First-principles data

| Formula | Functional | Remark | ΔE_ZPE,ads [eV] | Adsorbate net charge from Bader charge analysis [e] | Work function change upon adsorption at one adsorbate per 1.12 nm² [eV] | Highest unscaled harmonic adsorbate frequency ω_max [cm⁻¹] |
|---|---|---|---|---|---|---|
| MoF3 on Mo(110) | rev-vdW-DF2 | some starts fell apart, so it may be short-lived | 0.04 | -0.84 | 0.83 | 604 |